First-principles data

We ran vdW-DF on NiNa2CuO4 (P2/m) and found that its density of electronic states g(E) within roughly 0.2 eV on either side of the Fermi level is 0.430 states/eV per atom, its electron spin polarization in an energy window around E_F is -8.22 % and its largest local magnetic moment (spin contribution) is 0.773 Bohr magnetons.

When MgYCu2 (P63/mmc) is calculated with SOGGA11, the density of electronic states g(E) within roughly 0.2 eV on either side of the Fermi level is 0.744 states/eV per atom.

We ran DFT (PBEsol) on C5TaV4 (I4/m, #87) and found that its density of electronic states g(E) within roughly 0.2 eV on either side of the Fermi level is 0.540 states/eV per atom.

We ran BLYP on Co3CrS4 (P-43m, #215) (+2% biaxial strain in the (001) plane) (remark: doubtful: the average over energy may be far from the value at the Fermi level itself, and can even change the other way) and found that its density of electronic states g(E) within roughly 0.2 eV on either side of the Fermi level is 0.886 states/eV per atom.

We ran DFT (PBEsol) on PTeU (P4/nmm, #129) and found that its density of electronic states g(E) within roughly 0.2 eV on either side of the Fermi level is 2.457 states/eV per atom, its electron spin polarization in an energy window around E_F is 78.95 %, its modulus of rigidity (Hill average) is 15.70 GPa, its Hill Young's modulus E_H is 44.41 GPa, its elastic tensor component C11 is 118.9 GPa and its elastic tensor component C12 is 71.86 GPa.

When Cu2ZnPbS2Se2 (P1) is calculated with DFT (PBEsol), the density of electronic states g(E) within roughly 0.2 eV on either side of the Fermi level is 0.296 states/eV per atom.

When Al2Fe2PdRhTi2 (P-4m2, #115) is calculated with r2SCAN meta-GGA (remark: doubtful), the density of electronic states g(E) within roughly 0.2 eV on either side of the Fermi level is 0.311 states/eV per atom and the electron spin polarization in an energy window around E_F is 92.03 %.

We ran GFN1-xTB (tight binding) on Ti4O5 (I4/m) (+1% biaxial strain in the (001) plane) and found that its density of electronic states g(E) within roughly 0.2 eV on either side of the Fermi level is 2.288 states/eV per atom, its strain energy E_s is 0.954 meV/atom and its mean in-plane stress (negative in compression) is 0.970 GPa.

When GeMo6Sn (P4/mmm, #123) is calculated with DFT-LDA, the density of electronic states g(E) within roughly 0.2 eV on either side of the Fermi level is 1.013 states/eV per atom.

We ran HSE12+SOC on SrMoO3 (strontium molybdate(IV)) (Imma, #74) (+1.5% uniaxial strain along [001], other dimensions held) (remark: doubtful) and found that its density of electronic states g(E) within roughly 0.2 eV on either side of the Fermi level is 0.335 states/eV per atom.

We ran r²SCAN+SOC on AuPd3Y2 (P4mm, #99) (remark: doubtful) and found that its density of electronic states g(E) within roughly 0.2 eV on either side of the Fermi level is 0.394 states/eV per atom.

We ran BEEF-vdW on S4Sn2Te2Zr (P-3m1, #164) (-1.5% uniaxial strain along [11-20]) and found that its density of electronic states g(E) within roughly 0.2 eV on either side of the Fermi level is 0.304 states/eV per atom.

We ran TPSS on AlAuC2V4 (P-6m2, #187) and found that its density of electronic states g(E) within roughly 0.2 eV on either side of the Fermi level is 0.501 states/eV per atom.

We ran r2SCAN meta-GGA on CrTa3Zr2 (R-3m, #166) (+1.2% uniaxial strain along [1-100]) and found that its density of electronic states g(E) within roughly 0.2 eV on either side of the Fermi level is 1.365 states/eV per atom, its strain energy E_s is 1.154 meV/atom and its σ_uniaxial (tensile > 0) is 1.788 GPa.

We ran r2SCAN meta-GGA on Ti4B3C (Pm-3m) (on the lattice of Hf4B3C) and found that its density of electronic states g(E) within roughly 0.2 eV on either side of the Fermi level is 0.588 states/eV per atom.

We ran TM on SnPt2SSe5 (P3m1) (+2% biaxial strain in the (0001) plane) and found that its density of electronic states g(E) within roughly 0.2 eV on either side of the Fermi level is 0.125 states/eV per atom.

When Ga2Lu2PdPt3 (P3m1, #156) is calculated with r²SCAN+SOC, the density of electronic states g(E) within roughly 0.2 eV on either side of the Fermi level is 0.516 states/eV per atom.

When In4NAs2Sb (R3m) (-3% uniaxial strain along [0001], other dimensions held) is calculated with optB88-vdW, the density of electronic states g(E) within roughly 0.2 eV on either side of the Fermi level is 0.120 states/eV per atom.

When full-Heusler AlCo2Mn (-0.75% biaxial strain in the (001) plane) is calculated with PBEsol+SOC, the density of electronic states g(E) within roughly 0.2 eV on either side of the Fermi level is 0.522 states/eV per atom, the largest local magnetic moment (spin contribution) is 2.593 Bohr magnetons and the largest orbital moment magnitude on any atom is 0.015 Bohr magnetons.

When Ag2Se3 (Immm, #71) (on the lattice of Ag2Te3) is calculated with HSE06 hybrid DFT, the density of electronic states g(E) within roughly 0.2 eV on either side of the Fermi level is 0.309 states/eV per atom.

When Pt3Se (Cmcm) is calculated with AM05, the density of electronic states g(E) within roughly 0.2 eV on either side of the Fermi level is 0.720 states/eV per atom.

When In2LaNiRu (P4/nmm, #129) is calculated with vdW-DF, the density of electronic states g(E) within roughly 0.2 eV on either side of the Fermi level is 0.532 states/eV per atom.

We ran MGGAC on TaCrW2C3 (R3m) (at 9 GPa) and found that its density of electronic states g(E) within roughly 0.2 eV on either side of the Fermi level is 0.497 states/eV per atom.

When AuC2GeHf4 (P-6m2, #187) (+3% biaxial strain in the (0001) plane) is calculated with HSE06 hybrid DFT, the density of electronic states g(E) within roughly 0.2 eV on either side of the Fermi level is 0.374 states/eV per atom, the strain energy E_s is 27.25 meV/atom and the mean in-plane stress (negative in compression) is 8.755 GPa.

When LuNiRh2 (P4/mmm, #123) is calculated with r2SCAN meta-GGA, the density of electronic states g(E) within roughly 0.2 eV on either side of the Fermi level is 1.119 states/eV per atom and the Fermi-surface average of v_F is 3.306 10⁵ m/s.

When W2VSe6 (C2/m) is calculated with optB88-vdW, the density of electronic states g(E) within roughly 0.2 eV on either side of the Fermi level is 0.491 states/eV per atom, the electron spin polarization in an energy window around E_F is 47.58 % and the largest local magnetic moment (spin contribution) is 0.947 Bohr magnetons.

We ran rMGGAC on L11 PtCu (R-3m) (-1.5% uniaxial strain along [11-20], other dimensions held) (remark: doubtful: the run may have ended in a false, metastable or unconverged electronic or spin state) and found that its density of electronic states g(E) within roughly 0.2 eV on either side of the Fermi level is 0.488 states/eV per atom and its Fermi-surface average of v_F is 6.858 10⁵ m/s.

We ran WC on CuAl2-type iron digermanide and found that its density of electronic states g(E) within roughly 0.2 eV on either side of the Fermi level is 0.478 states/eV per atom, its electron spin polarization in an energy window around E_F is -13.90 % and its largest local magnetic moment (spin contribution) is 1.316 Bohr magnetons. As measured, FeGe2 (I4/mcm) has an ordered moment of 1 μB (for Fe, 4.2 K, approximate).

We ran rMS-RPBEl on Na2NiH4 (I4/mmm) and found that its density of electronic states g(E) within roughly 0.2 eV on either side of the Fermi level is 0.143 states/eV per atom.

When α-molybdenum diboride (+1.5% biaxial strain in the (11-20) plane) is calculated with r2SCAN meta-GGA, the density of electronic states g(E) within roughly 0.2 eV on either side of the Fermi level is 0.493 states/eV per atom, the Fermi-surface average of v_F is 6.499 10⁵ m/s, the strain energy E_s is 7.631 meV/atom and the mean in-plane stress (negative in compression) is 9.143 GPa.

We ran r2SCAN meta-GGA on Au4Mg3Nb (P4/mmm, #123) and found that its density of electronic states g(E) within roughly 0.2 eV on either side of the Fermi level is 0.388 states/eV per atom, its modulus of rigidity (Hill average) is 44.25 GPa, its Hill Young's modulus E_H is 117.2 GPa, its elastic tensor component C11 is 150.1 GPa, its elastic tensor component C12 is 87.67 GPa and its elastic tensor component C13 is 97.92 GPa.

We ran HSE06 hybrid DFT on La3In2Ge4 (C2/m) and found that its density of electronic states g(E) within roughly 0.2 eV on either side of the Fermi level is 0.336 states/eV per atom.